{"formula": "amorphous SiO2 with 4.1×10¹⁴ OH/cm²", "case": "reaction [C2H3O2]* + Hf(NEtMe)4 → NEtMe* + [C2H3O2]Hf(NEtMe)3 (Hf(NEtMe)4 = tetrakis(ethylmethylamido)hafnium) at a full inhibitor layer of acetic acid (bound by AcOH + OH* → C2H3O2* + H2O; 3.4 per nm²), less one molecule per cell,, surface cell area 1.45 nm²", "xc": "rev-vdW-DF2//r2SCAN+rVV10", "remark": "not checked against measurements; from a constrained structure, not a true saddle; one patch of a glass that a learned potential made; the slab has a lower form", "transition-state energy (relative to the separated reactants) [eV]": -0.13, "activation barrier (from the adsorbed state) [eV]": 0.67}
{"formula": "bare ruthenium(0001)", "case": "reaction Hf(NEtMe)4 → Hf(NEtMe)3* + NEtMe* (Hf(NEtMe)4 = tetrakis(ethylmethylamido)hafnium) at a full inhibitor layer of ethanol (bound by EtOH → C2H5O* + ½ H2; 5.7 per nm²), surface cell area 1.57 nm²", "xc": "optB88-vdW//r2SCAN+rVV10", "remark": "not checked against measurements; an unconfirmed saddle; the inhibitors move aside, over an unknown barrier", "transition-state energy (relative to the separated reactants) [eV]": 1.54, "activation barrier (from the adsorbed state) [eV]": 2.47, "shift of the transition-state energy by the inhibitor (inhibited less uninhibited surface, each at its best site) [eV]": 3.85}
{"formula": "bare tungsten(110)", "case": "reaction Mo(CO)6 → Mo(CO)5* + CO* at a full inhibitor layer of 2,2,6,6-tetramethyl-3,5-heptanedione (enol) (bound by Hthd → C11H19O2* + ½ H2; 1.3 per nm²), surface cell area 1.48 nm²", "xc": "optB88-vdW//r2SCAN+rVV10", "remark": "not checked against measurements; from a constrained structure, not a true saddle; the top may be a constrained point on the way into the layer", "transition-state energy (relative to the separated reactants) [eV]": 0.73, "shift of the transition-state energy by the inhibitor (inhibited less uninhibited surface, each at its best site) [eV]": 5.23}
{"formula": "bare copper(111)", "case": "reaction [C5H7O2]* + AlMe2(OiPr) → Me* + [C5H7O2]AlMe(OiPr)* (AlMe2(OiPr) = isopropoxodimethylaluminium) at a full inhibitor layer of acetylacetone (enol) (bound by Hacac → C5H7O2* + ½ H2; 2.7 per nm²), surface cell area 1.48 nm²", "xc": "r2SCAN+rVV10", "remark": "not checked against measurements; from a constrained structure, not a true saddle", "transition-state energy (relative to the separated reactants) [eV]": -1.11, "activation barrier (from the adsorbed state) [eV]": 0.14}
{"formula": "amorphous Al2O3 with 7.2 OH per nm²", "case": "reaction O-H* + MoO2Cl2 → O-MoO2Cl* + HCl at a full inhibitor layer of 1,2,4-triazole (bound by triazole + OH* → C2H2N3* + H2O; 2.7 per nm²), less one molecule per cell,, 1.11 nm² cell", "xc": "ωB97M-V//r2SCAN+rVV10", "remark": "not checked against measurements; one patch of a glass that a learned potential made; the slab has a lower form", "transition-state energy (relative to the separated reactants) [eV]": -0.66, "activation barrier (from the adsorbed state) [eV]": 0.77, "reaction energy (from the separated reactants to the separated products) [eV]": -0.78}
{"formula": "amorphous HfO2 with 6.7×10¹⁴ OH/cm²", "case": "reaction MoCl5 → MoCl4* + Cl* at a full inhibitor layer of (dimethylamino)trimethylsilane (bound by SiMe3(NMe2) + H* → SiC3H9* + C2H7N; 2.5 per nm²), surface cell area 1.19 nm²", "xc": "optB88-vdW//r2SCAN+rVV10", "remark": "not checked against measurements; one patch of a glass that a learned potential made", "transition-state energy (relative to the separated reactants) [eV]": 0.33, "activation barrier (from the adsorbed state) [eV]": 1.25, "shift of the transition-state energy by the inhibitor (inhibited less uninhibited surface, each at its best site) [eV]": 2.69, "reaction energy (from the separated reactants to the adsorbed products) [eV]": 0.06}
{"formula": "amorphous Si3N4 with 4.3 NH2 and 4.3 NH per nm²", "case": "reaction N-H* + HfCpCl3 → N-Hf(C5H5)Cl2* + HCl (HfCpCl3 = trichloro(cyclopentadienyl)hafnium) at a full inhibitor layer of acetic acid (bound by AcOH + NH2* → C2H3O2* + NH3; 4.3 per nm²), less one molecule per cell,, 1.16 nm² cell", "xc": "r2SCAN+rVV10", "remark": "not checked against measurements; its edge-sharing tetrahedra may be unusually reactive; one patch of a glass that a learned potential made; the slab has a lower form", "transition-state energy (relative to the separated reactants) [eV]": 0.17, "activation barrier (from the adsorbed state) [eV]": 1.64, "shift of the transition-state energy by the inhibitor (inhibited less uninhibited surface, each at its best site) [eV]": 0.82, "reaction energy (from the separated reactants to the adsorbed products) [eV]": 0.17, "reaction energy (from the separated reactants to the separated products) [eV]": -0.07}
{"formula": "bare molybdenum(110)", "case": "reaction MoO2Cl2 → MoO2Cl* + Cl* at a full inhibitor layer of hexafluoroacetylacetone (enol) (bound by Hhfac → C5HO2F6* + ½ H2; 2.6 per nm²), less one molecule per cell,, surface cell area 1.54 nm²", "xc": "r2SCAN+rVV10", "remark": "not checked against measurements", "transition-state energy (relative to the separated reactants) [eV]": -3.87, "activation barrier (from the adsorbed state) [eV]": 0.11, "reaction energy (from the separated reactants to the adsorbed products) [eV]": -4.10}